At the PBEsol level, orthorhombic Pd$_5$Ga$_3$ intermetallic (Pbam, orthorhombic) shows a bulk modulus of 175 GPa.

According to r²SCAN+U, NiAs2O4 (P42/mbc) has a bulk modulus of 72 GPa.

According to r2SCAN, hexagonal Zr$_3$CdC$_2$ (zirconium cadmium carbide) (P6$_3$/mmc, hexagonal) has a bulk modulus of 133 GPa.

At the r²SCAN+U level, hexagonal Fe$_2$BP$_3$O$_{12}$ (P6$_3$/m, hexagonal) shows a bulk modulus of 74 GPa.

According to r2SCAN, orthorhombic Ba$_2$Mg$_5$Pb$_3$ intermetallic (Ibam, orthorhombic) has a bulk modulus of 34 GPa.

According to r2SCAN, monoclinic PdCrTe$_4$ (palladium chromium telluride) (P2/m, monoclinic) has a bulk modulus of 37 GPa.

According to r2SCAN, orthorhombic BaGeN$_2$ (Pbca, orthorhombic) has a bulk modulus of 114 GPa.

According to PBEsol, orthorhombic ScTi$_2$Sn intermetallic (Cmcm, orthorhombic) has a bulk modulus of 95 GPa.